DFT results

lead selenide, isolated sheet; HSE06@PBE; calculated min. direct gap 1.587 eV